Computed values

Within RPBE ΔSCF on r²SCAN+rVV10 geometries, a surface Mo atom (bonded to 10 Mo, and to N of the adsorbate; 0.1 Å above the adsorbate-free surface's top heavy atom; one of 2 alike) beside intact adsorbed N2 on clean Mo(110) (coverage 0.89 per nm²) is found to have a BE(Mo 3d5/2) relative to the Fermi edge with single-line experimental calibration of 227.92 eV and a Mo 3d5/2 chemical shift referenced to the substrate's own Mo 3d5/2 line of 0.02 eV.